First-principles data

- second transition state in the aqueous cleavage of the Si-F bond of Si(SiH3)3-F (a cluster model of silicon after a halogen's etch) by OH⁻, 2 further explicit waters, etchant at 1 mol/L, associative path; at this point: Si-F breaks: ωB97M-V/SMD//B3LYP-D4 Si-F Wiberg bond order (bond to the leaving group) 0.18, intrinsic atomic orbital charge on the central Si 0.63 e, intrinsic atomic orbital charge on the leaving F -0.71 e